Q: What does AM05 give for the (001) scandium monogermanide surface [I4_1/amd] (film thickness 10.0 Å)?
A: The electronic density of states near the Fermi level (within about 0.2 eV) is 0.768 states/eV per atom.

Task: estimate the LDA result for the (001) Pd2Au surface [C2/c] (film thickness 9.2 Å).
Answer: electronic density of states near the Fermi level (within about 0.2 eV) 1.791 states/eV per atom

Task: estimate the r2SCAN result for a (001) film of In2Se (about 9 Å thick, with Tl for the outermost In).
Answer: electronic density of states near the Fermi level (within about 0.2 eV) 0.203 states/eV per atom

Task: estimate the PBEsol result for the (110) surface of LaIr2Al3 [Cmcm] (6.2 Å film).
Answer: electronic density of states near the Fermi level (within about 0.2 eV) 0.582 states/eV per atom

Task: estimate the HSE06 result for the (10-10) Y3NiIn2Ga3 surface [P-62m] (film thickness 12.3 Å).
Answer: electronic density of states near the Fermi level (within about 0.2 eV) 0.428 states/eV per atom

Q: What does r2SCAN give for a film with its surfaces parallel to the (11-20) planes of Ba3Au (thickness ~14 Å, Cu replacing the outermost Au atoms)?
A: The electronic density of states near the Fermi level (within about 0.2 eV) is 1.327 states/eV per atom.

Task: estimate the OFR2 result for the (100) SrPdZnSn2 surface [P4/nmm] (film thickness 4.5 Å).
Answer: electronic density of states near the Fermi level (within about 0.2 eV) 0.587 states/eV per atom

Q: What does SG4 give for Sc5PdGa4 [P4/mmm]?
A: The electronic density of states near the Fermi level (within about 0.2 eV) is 0.440 states/eV per atom.

Q: What does r2SCAN give for the (001) surface of BaAg4As2 [P42/mnm] (6.4 Å film)?
A: The electronic density of states near the Fermi level (within about 0.2 eV) is 0.272 states/eV per atom.

Q: What does r2SCAN give for the (100) PdAu2In surface [I-4m2] (film thickness 4.1 Å)?
A: The electronic density of states near the Fermi level (within about 0.2 eV) is 0.461 states/eV per atom.

Task: estimate the HSE06 result for the (101) surface of CaTaGe [P4/nmm] (14.3 Å film).
Answer: electronic density of states near the Fermi level (within about 0.2 eV) 0.342 states/eV per atom

Task: estimate the MS0 result for the (110) Ta2VFe surface [Fm-3m] (film thickness 6.5 Å).
Answer: electronic density of states near the Fermi level (within about 0.2 eV) 1.055 states/eV per atom